Simulation summary

[transition-state theory on HSE06-D3(BJ)//r2SCAN+rVV10 with a ωB97M-V cluster correction] α-cristobalite SiO2(101) with 4.9 OCH3 per nm², etch step (*O)3Si(OCH3) + HF(g) → (*O)2SiF(OCH3) + *OH (HF breaking the Si-O back bond), 1.63 nm² cell (remark: r2SCAN+rVV10 missed its lab check on barriers): log base 10 of the number of barrier crossings per second per open site from the gas at 25 °C and 1 Torr = -14.6, log base 10 of the number of barrier crossings per second per open site from the gas at 250 °C and 1 Torr = -7.4, log base 10 of the number of barrier crossings per second per open site from the gas at 600 °C and 1 Torr = -3.5, log10(k/s⁻¹) for barrier crossing from the adsorbed state at 25 °C = -11.1, log10(k/s⁻¹) for barrier crossing from the adsorbed state at 250 °C = -1.3, log10(k/s⁻¹) for barrier crossing from the adsorbed state at 600 °C = 4.0
[r2SCAN molecular dynamics] initially bare monoclinic HfO2(-111), then modified (added HF: 0.8 per nm²), recoil ejection of F from the surface, kick along the outward normal to the F atom, which has 2 F-Hf bonds to the surface and lies 0.81 Å below the highest atom, 1.31 nm² cell at 0 K, one trajectory after a recoil of 8.47 eV (remark: the fragment may still share charge with the slab where its flight was stopped): out-of-plane kinetic energy of the fluorine atom at 5.91 fs = 7.57 eV, out-of-plane kinetic energy of the fluorine atom at 12.35 fs = 6.05 eV, out-of-plane kinetic energy of the fluorine atom at 18.33 fs = 4.88 eV, out-of-plane kinetic energy of the fluorine atom at 26.37 fs = 3.81 eV, out-of-plane kinetic energy of the fluorine atom at 35.26 fs = 3.04 eV, out-of-plane kinetic energy of the fluorine atom at 44.26 fs = 2.53 eV